DFT results

Compound & System & Functional & Remark & per-cell infrared absorption intensity for light polarized normal to the surface [km/mol] \\
\hline
OH-terminated α-cristobalite SiO$_2$(101) with 4.9 single Si-OH groups per nm² & band of the O-H stretch of OH bonded to Si (one mode per cell) at the reacting site after the step O-H* + SiH3(NiPr2) → O-SiH3* + HNiPr2, 1.6 nm² supercell & PBEsol & not checked against measurements; the product may have lower forms & 72 \\
otherwise hydrogen-terminated Si(110) surface & band of the antisymmetric Si-H stretch of SiH3 bonded to Si (one mode per cell) at the reacting site after the step SiH3Cl(g) → SiH3* + Cl* (at two bonded surface atoms (bare Si and bare Si)), 1.3 nm² supercell & PBEsol & not checked against measurements; the product may have lower forms & 4.0 \\